Ge on C's site in 4H-SiC in P63mc (4H polytype, hexagonal (h) C site, neutral, averaged over directions) was studied in r²SCAN + T-matrix and Boltzmann transport (remark: this method missed its lab check), where its threshold defect concentration (lowering the lattice thermal conductivity at 300 K by 10%) equals 2.6e+18 cm⁻³ and its threshold defect concentration (lowering the lattice thermal conductivity at 300 K by 50%) equals 6.1e+19 cm⁻³.